DFT results

Within r2SCAN+rVV10, I/ZrN(100) with 7.2 I atoms nm⁻² adsorbed on the originally clean surface (0.84 nm² cell) (remark: from a provisional projection) is found to have a mean ICOHP of the intact Zr–N back bonds before modification, for surface Zr bonded to 1 I of the added atoms of -3.69 eV and a mean ICOHP of remaining zirconium–nitrogen back bonds after the modification at surface Zr attached to 1 added I of -3.41 eV.
Within r2SCAN+rVV10, H/GaN(101̄0) with 2.0 H atoms nm⁻² adsorbed on the originally clean surface (0.99 nm² cell) (remark: from a provisional projection) is found to have a mean ICOHP of the intact Ga–N back bonds before modification, for surface Ga bonded to 1 H of the added atoms of -6.69 eV and a mean ICOHP of remaining gallium–nitrogen back bonds after the modification at surface Ga attached to 1 added H of -5.07 eV.
initially clean NbN(100) with 5.2 nm⁻² N exchanged for O (0.78 nm² cell) was studied in r2SCAN+rVV10 (remark: from a provisional projection; the slab may be too thin), where its mean ICOHP of the intact Nb–N back bonds before modification, for surface Nb bonded to 1 O of the added atoms equals -3.15 eV and its mean ICOHP of remaining niobium–nitrogen back bonds after the modification at surface Nb attached to 1 added O equals -3.30 eV.